Calculated properties

## BaPtP2 in P2/m, neutral Ba vacancy, 32-atom cell
HSE06 results
density of states within about 0.4 eV of the Fermi energy: 0.208 states/eV per atom

## Ru2Cu3Pt5Al4 in Amm2
r2SCAN results
density of states within about 0.4 eV of the Fermi energy: 0.623 states/eV per atom
mixing energy relative to RuCu<sub>4</sub>Al<sub>2</sub> and RuPt<sub>4</sub>Al<sub>2</sub> in the I4mm structure: -135.0 meV atom⁻¹

## Mn-Fe-Co-Ni compound Mn<sub>2</sub>Fe<sub>2</sub>Co<sub>3</sub>Ni<sub>9</sub> in Pmm2, No. 25, Pd incorporated on the Ni sublattice (site 9 of 9), 11.1% Pd-doped
MS-B86bl results
density of states within about 0.4 eV of the Fermi energy: 0.581 states/eV per atom
spin polarisation near the Fermi level: -25.39 %
net spin magnetization integrated over the cell: 23.65 μ_B
maximum spin magnetic moment on a single atom: 3.485 μ_B

## NbMn2 in P63/mmc, neutral Mn vacancy (site 2 of 2), 36-atom cell
PBEsol results
density of states within about 0.4 eV of the Fermi energy: 1.406 states/eV per atom